Simulation summary

Formula, Symmetry, Case, Functional, Remark, Isotropic ²⁹Si hyperfine coupling a [MHz], Axial ²⁹Si hyperfine coupling b (A∥ = a + 2b) [MHz]
3C-SiC, No. 216, "phosphorus–hydrogen complex (P_Si–H_i), 3C polytype, charge +1, spin 1/2, about C3v symmetry, nucleus: Si with 4 C at 1.86 to 1.92 Å, 2.66 Å from the atom with the most spin, mean of 3 alike", HSE06, this charge is never the stable one; the isotropic part lacks core polarization, -37.6, -1.29
diamond cubic Si, -, "substitutional gold atom paired with interstitial vanadium, charge +1, spin 1/2, about C2v symmetry, nucleus: Si with 4 Si at 2.34 to 2.36 Å, 4.81 Å from the atom with the most spin, mean of 2 alike", DD-PBE0 on HSE06 geometries, the ground state is unsure; may be spin-contaminated; the isotropic part lacks core polarization, -24.6, -2.06
β-Si3N4, -, "hafnium–oxygen complex (Hf_Si–O_i), charge -1, spin 1/2, about C1 symmetry, nucleus: Si with 4 N at 1.70 to 1.74 Å, 2.98 Å from the atom with the most spin", DD-PBE0 on HSE06 geometries, this charge is never the stable one; the isotropic part lacks core polarization, 16.4, -0.91